Simulation summary

SevenNet-0 (machine-learned potential) run on LaSc2BiO6 (R32) finished: mean atomic volume = 13.6 Å³ per atom
DFT (PBEsol) run on MgHf2O5 (#63), at 5 GPa finished: mean atomic volume = 12.7 Å³ per atom